Computed values

With DFT-HSE06, we obtain for the tetragonal (P42/nmc) phase of Hf0.5Zr0.5O2 doped with Pr on 18.8% of cation sites, with 4.69% of the O sites vacant for charge compensation (stress-free, one quasi-random Hf13Zr13Pr6O61 cell) (remark: not checked against measurements; the tetragonal cell is distorted, and is tetragonal only on average; nearer to cubic than to tetragonal; 4f levels left out) a calculated band gap (counting any defect levels) of 5.4 eV.
Calculations on the Si-Si pair (Si(Hf)–Si(Hf)) in ordered Hf0.5Zr0.5O2 (space group Pc) (polar orthorhombic phase, Hf and Zr in alternate (001) planes, charge -1, spin 1/2, about C1 symmetry, nucleus: Hf with 7 O at 2.04 to 2.33 Å, 3.53 Å from the atom with the most spin) with r²SCAN on HSE06 geometries (remark: hardly checked against measurements for such a metal; this charge is never the stable one; the isotropic part lacks core polarization) yield an isotropic hyperfine coupling constant of ¹⁷⁷Hf of 6.08 MHz and an axial part (A∥ − A_iso)/2 of the ¹⁷⁷Hf hyperfine tensor of -0.33 MHz.